Within SevenNet-0 (machine-learned potential), a (110) slab of iridium dioxide (IrO2) (space group P42/mnm, no. 136) (film 12.8 angstroms in thickness) is found to have a surface energy of 0.9 J m-2.

Within PBEsol, InAgLi2(110) surface (space group F-43m, no. 216) (film 11.5 angstroms in thickness) is found to have a surface energy of 0.9 J m-2.

Within PBE, RuTiO4(010) surface (space group Cmmm, no. 65) (film 6.7 angstroms in thickness) is found to have a surface energy of 0.5 J m-2.

Within PBEsol, a (11-20) slab of antimony arsenide (SbAs) (space group R3m, no. 160) (film 14.2 angstroms in thickness) is found to have a surface energy of 0.5 J m-2.

Within PET-OMat-S+D3(BJ) (machine-learned potential), a (110) slab of hafnium orthosilicate (HfSiO4) (space group I41/amd, no. 141) (film 7.0 angstroms in thickness) is found to have a surface energy of 1.6 J m-2.

Hg2Ca3(100) surface (space group P4/mbm, no. 127) (film 8.4 angstroms in thickness) was studied in PBE (remark: doubtful: it includes the strain energy of another functional's geometry), where its surface energy equals 0.7 J m-2.

Within PET-OMat-S+D3(BJ) (machine-learned potential), Ni3Y2LuSb3(11-20) surface (space group P3m1, no. 156) (film 4.5 angstroms in thickness) is found to have a surface energy of 1.5 J m-2.

ZnMgO2(11-20) surface (space group R-3m, no. 166) (film 7.4 angstroms in thickness) was studied in MACE-MPA-0 (machine-learned potential), where its surface energy equals 1.7 J m-2.

Within WC, a (001) slab of galena (lead sulphide) (space group Fm-3m, no. 225) (film 14.8 angstroms in thickness) (remark: doubtful: it includes the strain energy of another functional's geometry) is found to have a surface energy of 0.3 J m-2.

The (010) surface of Ta2O5 (space group Pmmn) (6.6 Å film) was studied in PET-OMAD-S (machine-learned potential) (remark: doubtful), where its surface energy equals 0.8 J m-2.

OsRb2Br6(111) surface (space group Fm-3m, no. 225) (film 11.9 angstroms in thickness) was studied in WC (remark: doubtful: it includes the strain energy of another functional's geometry), where its surface energy equals 0.1 J m-2.

delta-tungsten mononitride(11-20) surface (film 8.6 angstroms in thickness) was studied in PBE, where its surface energy equals 1.7 J m-2.